First-principles data

A (211)-oriented surface of TaMo4Si3 [I4/mcm, #140] was studied in DFT-r2SCAN, where its workfunction equals 4.54 eV.
Cu2ZnSnTeSe3 [Cm, #8] was studied in r²SCAN+rVV10, where its heat of formation equals -0.39 eV/atom.